DFT results

According to TM, the tetragonal AlCu₂LaMg (100) surface (I4̄m2, No. 119) (8.3 Å thick layer) has a WF of 3.5 eV. According to r2SCAN, cubic TiZrHf₆N₂ (Fm3̄m, No. 225) has a formation energy from the elements of -0.8 eV atom⁻¹. According to PBEsol, the point defect Sb_Pt in rhombohedral Pt₂Te₃ (R3̄c, No. 167) (1-in-12 replacement) has an average DOS within approximately ±0.4 eV of the Fermi level of 0.512 states/eV per atom. According to HISS+SOC, the tetragonal MnTa₃ (110) surface (P4/mmm, No. 123) (4.4 Å thick layer) has an average DOS within approximately ±0.2 eV of the Fermi level of 0.621 states/eV per atom. According to r2SCAN+D3(BJ)-ATM, the point defect Cd_Ga (next to 1 Au and 4 Te) in triclinic GaAuTe₂ (P1, No. 1) (1-in-8 replacement) has an energy of substitution of 0.1 eV. At the optB88-vdW level, the point defect Sn_Cu (site 1 of 2) in kesterite-type ZnCu₂GeTe₄ (1-in-10 replacement) (remark: doubtful: it includes the strain energy of another functional's geometry) shows an energy of substitution of 0.9 eV. According to HSE03, rhombohedral ZnK₄AsP (R3m, No. 160) has a calculated energy band gap of 1.4 eV. According to PBEsol, the point defect V_Li⁰ in monoclinic LiHSe (Cc, No. 9) (simulation box of 72 atoms) (remark: doubtful: the moment doesn't fit the electron count, so bands are partly filled on this k-mesh) has a cell spin magnetic moment of 0.507 μ_B and a maximum local spin moment of 0.028 μ_B. According to PBEsol, Au3Ag5 (I-4m2) has a frequency of the lowest Γ-point optical mode (negative values denote imaginary frequencies) of 68.56 cm-1. According to LDA, trigonal Sr₃SeS₂ (P3̄m1, No. 164) has a directionally averaged hole effective mass (harmonic mean) of 0.495 m_e. According to PBEsol, the point defect Hf_Nb (8-fold site) in tetragonal W₄Nb₅ (I4/mmm, No. 139) (1-in-15 replacement) has an energy of substitution of 0.3 eV. At the HSE06 level, the point defect Zn_Al (next to 6 Al, 2 Mo, 2 Rh and 2 W) in tetragonal Al₅RhMoW (P4/mmm, No. 123) (1-in-20 replacement) shows an average DOS within approximately ±0.4 eV of the Fermi level of 0.521 states/eV per atom. At the r2SCAN+SOC level, the point defect V_La⁰ in cubic La₃MgO (Pm3̄m, No. 221) (simulation box of 40 atoms) shows an average DOS within approximately ±0.4 eV of the Fermi level of 0.845 states/eV per atom. At the MACE-MPA-0 (machine-learned potential) level, Cs3K2LiBi2 (R-3m) shows an elastic stiffness coefficient c44 of 3.94 GPa, a Γ-point frequency of the computational cell's topmost phonon branch of 401.0 cm-1, a νH of 0.291, a polycrystalline longitudinal elastic wave velocity vl of 2.140 km/s, a vt (polycrystal) of 1.162 km/s and a θD from elastic constants of 109.0 K. According to HSE06, cubic CmO (Fm3̄m, No. 225) (remark: not the ground state; doubtful) has an average DOS within approximately ±0.4 eV of the Fermi level of 0.365 states/eV per atom and a spin polarisation in the vicinity of the Fermi level of -20.03 %. At the r2SCAN level, the point defect Ir_Pt (site 3 of 5) in tetragonal GaPt₁₂Mn₃ (P4/mmm, No. 123) (doped with 4.17% iridium) shows an average DOS within approximately ±0.4 eV of the Fermi level of 0.645 states/eV per atom, a spin polarisation in the vicinity of the Fermi level of 19.50 %, a cell spin magnetic moment of 26.74 μ_B and a maximum local spin moment of 4.006 μ_B.